DFT results

KTaF6 (P42/mcm); r²SCAN; ε_∞ (isotropic average) 1.999; n_avg (long-wavelength limit, mean over directions) 1.414; n_e − n_o 0.006
Hf2N (No. 164); RPA@r2SCAN; ΔE_f -1.25 eV/atom